As8O11 (P1, triclinic) by r2SCAN with independent particles and G0W0's gap, where absorption reaches 1 per μm (remark: by direct transitions alone, 0.03 eV above the indirect gap) -> photon energy at which absorption reaches 1 per μm 3.62 eV
KBeAs (P63/mmc) by an independent-particle absorption spectrum (r2SCAN, shifted to HSE06's gap) (remark: by direct transitions alone, 0.77 eV above the indirect gap) -> photon energy at which absorption reaches 1 per μm 2.49 eV
Mo3Se2S4 (Amm2, orthorhombic), gap: HSE06, wavelength: 589, thickness: 500 by r2SCAN with independent particles and HSE06's gap, where absorption reaches 1 per μm (remark: by direct transitions alone, 0.16 eV above the indirect gap) -> photon energy at which absorption reaches 1 per μm 2.00 eV
potassium tetrachloroiodate(III) (KICl4) (P4/mcc, tetragonal) by an independent-particle absorption spectrum (r2SCAN, shifted to HSE06's gap) (remark: by direct transitions alone, 0.75 eV above the indirect gap) -> photon energy at which absorption reaches 1 per μm 3.82 eV